DFT results

Crystal & Symmetry & System & Theory & Remark & Result \\
\hline
BiFeS3 & R3m & - & GGA-PBEsol & - & density of states within about 0.2 eV of the Fermi level 0.724 states/eV per atom; spin polarisation near the Fermi level -54.99 %; largest spin moment on one atom 2.266 μB \\
NbMoCN & P3m1, No. 156 & - & r²SCAN & - & density of states within about 0.2 eV of the Fermi level 0.299 states/eV per atom; mean Fermi velocity 3.388 10⁵ m/s \\
PbGe & F$\bar{4}$3m, No. 216 & - & revPBE & - & density of states within about 0.2 eV of the Fermi level 0.193 states/eV per atom; mean Fermi velocity 7.777 10⁵ m/s \\
copper dialuminide & Cmcm, No. 63 & - & GGA-PBE & - & density of states within about 0.2 eV of the Fermi level 0.343 states/eV per atom \\
CrMnCl$_6$ & R3, No. 146 & - & LDA & - & density of states within about 0.2 eV of the Fermi level 0.649 states/eV per atom; spin polarisation near the Fermi level 99.98 %; largest spin moment on one atom 3.514 μB \\
NbIrAl$_2$ & I$\bar{4}$m2, No. 119 & - & LDA (VWN) & - & density of states within about 0.2 eV of the Fermi level 0.646 states/eV per atom; mean Fermi velocity 3.213 10⁵ m/s \\
HfTiSi4 & Amm2 & - & GGA-PBEsol & - & density of states within about 0.2 eV of the Fermi level 0.231 states/eV per atom \\
Cu$_2$TlS$_2$ & I4/mmm, No. 139 & - & GGA-PBEsol & - & density of states within about 0.2 eV of the Fermi level 0.538 states/eV per atom; Drude plasma energy (mean over directions) 3.104 eV; Drude plasma energy (in the basal plane) 3.494 eV; Drude plasma energy (along c) 2.121 eV; resistivity times mean free path, ρλ (mean over directions) 19.85 10⁻¹⁶ Ω m²; resistivity times mean free path, ρλ (in the basal plane) 15.49 10⁻¹⁶ Ω m² \\
Sr2FeNbO6 & P4/mmm & - & GGA-PBE & not the ground state & density of states within about 0.2 eV of the Fermi level 0.272 states/eV per atom; spin polarisation near the Fermi level -41.72 %; largest spin moment on one atom 3.113 μB \\
PtAg & P$\bar{6}$m2, No. 187 & ε = +2.25% along [0001], all other strain components zero & GGA-PBE & - & density of states within about 0.2 eV of the Fermi level 0.393 states/eV per atom; mean Fermi velocity 8.814 10⁵ m/s \\
Be$_2$RuPt & P4/mmm, No. 123 & - & GGA-PBEsol & - & density of states within about 0.2 eV of the Fermi level 0.594 states/eV per atom; mean Fermi velocity 4.950 10⁵ m/s \\
KSc3VP4 & P-43m & -2.4% biaxial strain in the (001) plane & r²SCAN & - & density of states within about 0.2 eV of the Fermi level 0.788 states/eV per atom \\